DFT results

## CuSn3O4, sheet
DFT-PBEsol results
remark: doubtful: the cell and its end members may not have kept one structure
alloy formation energy referenced to the corresponding SnO and CuO sheets: 13.54 meV/atom